Computed values

GGA-PBEsol predicts that neutral V_{Mn} in RuMn2C6N6 (space group #162) (supercell size: 30 atoms, reference: pure elements) has a formation energy of 1.5 eV.
GGA-PBEsol gives neutral Bi_{Sr} in BiAgCaSr (space group #216) (supercell size: 32 atoms, reference: pure elements) a formation energy of 2.2 eV.
LDA predicts that a neutral Sr vacancy (site 2 of 2) in Sr3GeSe4 (space group Pmn21) (32-atom cell, from the pure elements) (remark: doubtful: it includes the strain energy of another functional's geometry) has a formation energy of 5.9 eV.
HSE predicts that neutral Fe_{Si} (next to 1 Fe, 6 Mn and 6 Si) in FeMn3Si4 (space group #146) (supercell size: 32 atoms, reference: pure elements) (remark: doubtful: it includes the strain energy of another functional's geometry) has a formation energy of 0.9 eV.
TM predicts that a neutral vanadium-on-Te antisite in VCu3S2Te2 (space group #35) (supercell size: 32 atoms, reference: pure elements) (remark: doubtful: it includes the strain energy of another functional's geometry) has a formation energy of 4.8 eV.
PBEsol+D3(BJ)-ATM predicts that neutral V_{Rh} (next to 3 Sn and 6 U) in SnRhU (space group #189) (supercell size: 27 atoms, reference: pure elements) (remark: doubtful: it includes the strain energy of another functional's geometry) has a formation energy of 2.6 eV.
r²SCAN gives neutral V_{O} (site 2 of 10) in triclinic hilgardite (Ca2H2B5O10Cl) (space group #1) (supercell size: 40 atoms, reference: pure elements) a formation energy of 6.4 eV.
r²SCAN gives a neutral Al interstitial in LaGa3Al (space group I4mm) (25-atom cell, from the pure elements) a formation energy of 3.2 eV.
r2SCAN+rVV10 gives neutral Nb_{Fe} in Fe4Nb5Si4 (space group #87) (supercell size: 26 atoms, reference: pure elements) (remark: doubtful: the cells may be in different spin or electronic states, so their differences needn't come from the stated change) a formation energy of 0.6 eV.
rev-vdW-DF2 gives neutral v_{N} (site 3 of 4) in W3V3N4 (space group #99) (supercell size: 40 atoms, reference: pure elements) (remark: doubtful: it includes the strain energy of another functional's geometry) a formation energy of 0.8 eV.
revTPSS predicts that a neutral P vacancy in In4Al2P3As3 (space group R3) (24-atom cell, from the pure elements) (remark: doubtful: it includes the strain energy of another functional's geometry) has a formation energy of 3.0 eV.
PET-OMat-S (machine-learned potential) gives a neutral Ni-on-Al antisite in Ni3Cu2Al (space group P-3) (36-atom cell, from the pure elements) a formation energy of 1.7 eV.
r²SCAN predicts that a neutral Se-on-Sb antisite in a sheet of Bi4Sb2SeTe8 (30-atom cell, from the pure elements) (remark: doubtful) has a formation energy of 1.2 eV.
r²SCAN predicts that a neutral Ta vacancy (site 2 of 3) in Ta3NbW2Ru2 (space group Pmm2) (32-atom cell, from the pure elements) has a formation energy of 4.3 eV.
GGA-PBEsol predicts that a neutral Yb vacancy in YbRh2 (space group Fd-3m) (24-atom cell, Yb-rich) (remark: doubtful) has a formation energy of 3.8 eV.
PET-OMat-S (machine-learned potential) predicts that a neutral Ca vacancy in CaPd2P2 (space group P2/m) (30-atom cell, from the pure elements) has a formation energy of 2.9 eV.
r2SCAN+SOC predicts that neutral V_{Rh} in Al3RhCa2 (space group #166) (supercell size: 24 atoms, reference: pure elements) has a formation energy of 2.5 eV.
LDA predicts that neutral C_{i} in Cu2YMg4 (space group #166) (supercell size: 28 atoms, reference: pure elements) (remark: doubtful: it includes the strain energy of another functional's geometry) has a formation energy of 1.2 eV.
LDA gives a neutral Si vacancy (site 6 of 6) in Sn2Si6C5Ge3 (space group Pm) (32-atom cell, from the pure elements) (remark: doubtful: it includes the strain energy of another functional's geometry) a formation energy of 1.0 eV.
HSE predicts that neutral Se_{S} (site 1 of 3) in ordered PbS0.75Se0.25 (space group #10) (supercell size: 32 atoms, reference: pure elements) (remark: doubtful: it includes the strain energy of another functional's geometry) has a formation energy of 0.0 eV.
TM gives neutral v_{Nb} in NbTa2VC4 (space group #160) (supercell size: 32 atoms, reference: pure elements) (remark: doubtful: it includes the strain energy of another functional's geometry) a formation energy of 5.1 eV.
r²SCAN gives neutral Pt_{Sb} in PtMgLiSb (space group #216) (supercell size: 32 atoms, reference: pure elements) a formation energy of -0.3 eV.
GGA-PBEsol gives neutral V_{Cu} in IrCuK2H6 (space group #164) (supercell size: 60 atoms, reference: pure elements) (remark: doubtful: the cell's symmetry or starting geometry may have kept it from a lower structure) a formation energy of 1.1 eV.
PET-OMat-S (machine-learned potential) gives a neutral Ir vacancy in CaYIr2Ga (space group C2) (35-atom cell, from the pure elements) a formation energy of 1.8 eV.
SevenNet-0 (machine-learned potential) gives a neutral Sn-on-Te antisite in SrSnSeTe (space group Pmm2) (32-atom cell, from the pure elements) a formation energy of 2.1 eV.
r2SCAN+rVV10 gives neutral V_{Zn} (site 4 of 5) in Zn5Hg3S6Se2 (space group #156) (supercell size: 48 atoms, reference: pure elements) a formation energy of 3.3 eV.
GGA-PBEsol gives neutral V_{Ir} (next to 6 La and 1 Rh) in RhIr2RuLa6 (space group #146) (supercell size: 30 atoms, reference: pure elements) a formation energy of 1.1 eV.
r²SCAN gives a neutral K interstitial in K2SrSnBr6 (space group R3) (30-atom cell, from the pure elements) a formation energy of -0.3 eV.
r²SCAN predicts that neutral V_{Se} (site 2 of 2) in ordered ZnS0.625Se0.375 (space group #25) (supercell size: 32 atoms, reference: pure elements) has a formation energy of 3.7 eV.
GGA-PBEsol predicts that neutral Pt_{i} in Cu2Pt3La (space group #191) (supercell size: 36 atoms, reference: pure elements) has a formation energy of 0.8 eV.
AM05 predicts that neutral Se_{S} in Pb8S3SeTe4 (space group #166) (supercell size: 32 atoms, reference: pure elements) (remark: doubtful: it includes the strain energy of another functional's geometry) has a formation energy of -0.2 eV.
r2SCAN+SOC predicts that neutral C_{i} in GaPt2Mg (space group #194) (supercell size: 32 atoms, reference: pure elements) (remark: doubtful: it includes the strain energy of another functional's geometry) has a formation energy of 2.7 eV.